Within r2SCAN meta-GGA, AgPdZn (I4mm, no. 107) is found to have a density of 10.21 g/cm³ and a mean distance to the nearest neighbour of 2.630 Å.
Within rVV10, Re2S5TeW (Cm, no. 8) is found to have a density of states within about 0.2 eV of the Fermi level of 0.355 states/eV per atom.
Within HSE06 hybrid DFT, Ga4N5Y (I4/m, no. 87) (at the lattice parameters of ScGa4N5) is found to have a calculated band gap of 2.69 eV.
Within HSE06 hybrid DFT, RuSi2Zr2 (Immm, no. 71) (uniaxial strain ε = -1% along [001]) is found to have a calculated band gap of 0.00 eV.
Cd4Co (I4/m, no. 87) ((001) biaxial strain, ε = +1.5%) was studied in HSEsol, where its density of states within about 0.2 eV of the Fermi level equals 0.260 states/eV per atom, its energy relative to the unstrained cell equals 2.346 meV/atom and its mean in-plane stress, positive in tension equals 1.290 GPa.
Within MEAM (force field), CoFeMn2Ni8 (Fmmm, no. 69) (remark: not the ground state) is found to have a volume of 11.3 Å³ per atom.
Al5CuTi2 (Cmmm, no. 65) was studied in r2SCAN meta-GGA, where its volume equals 14.9 Å³ per atom.
CaCu4P2 (R-3m, no. 166) (at the lattice parameters of CaCu4As2) was studied in optB88-vdW, where its density of states within about 0.2 eV of the Fermi level equals 0.167 states/eV per atom.
AsCa2MgP (Cmc21, no. 36) ((010) biaxial strain, ε = +1.6%) was studied in TPSS, where its calculated smallest direct gap equals 1.609 eV.
Ge2Si2TaTi3 (Pm, no. 6) was studied in HSE06 hybrid DFT, where its calculated band gap equals 0.00 eV.
Within GGA-PBEsol, AlAs3In3Sb (Pmm2, no. 25) (1.5 GPa) is found to have a volume of 27.4 Å³ per atom.
Within SCC-DFTB (tight binding), Si (C2/m, no. 12) ([100] axis strained by +2%, remaining dimensions unchanged) is found to have an energy relative to the unstrained cell of 4.069 meV/atom and a uniaxial stress, positive in tension of 3.050 GPa.